First-principles data

Crystal  Symmetry  Case  Method  Remark  Result
PtBiSb  R3  -1.5% biaxial strain in the (0001) plane, other dimensions held  LAK  -  DOS near E<sub>F</sub> (about ±0.4 eV) 0.191 states/eV per atom
NbMoRuCo  Pmmm  -0.5% biaxial strain in the (100) plane  PBEsol  -  longest Co–X distance (X = first-shell neighbor) 2.735 Å; strain perpendicular to the (100) plane 0.637 %
AuAg2Cu2In7  P2  at 2 GPa  r2SCAN  -  mean atomic volume 20.0 Å^3/atom
HfTa<sub>2</sub>Nb<sub>2</sub>N<sub>5</sub>  R3m  -  PET-OMat-S (machine-learned potential)  without LO-TO splitting  highest phonon wavenumber at q = 0 (without LO–TO splitting) 536 cm-1
niccolite (NiAs)  -  +2% biaxial strain in the (10-10) plane  PBE  -  lowest zone-centre optic mode frequency (negative when imaginary) 116.8 cm-1
VFeP  F-43m  -  PET-OMat-S (machine-learned potential)  -  lowest zone-centre optic mode frequency (negative when imaginary) 312.9 cm-1
CaTaFe4  F-43m  -  PBE  -  DOS near E<sub>F</sub> (about ±0.2 eV) 0.733 states/eV per atom; spin polarization near the Fermi level 17.47 %; maximum local spin moment 1.772 μ_B
CsRb3Se6  Cm  -4.5% biaxial strain in the (001) plane  PBEsol  -  mean atomic volume 31.8 Å^3/atom